zinc silicate phase II, -3% uniaxial deformation along [001], cell otherwise fixed | PET-MAD-S 1.6 (machine-learned potential) | E<sub>strain</sub>: 6.333 meV per atom | applied uniaxial stress (σ > 0 for tension): -6.010 GPa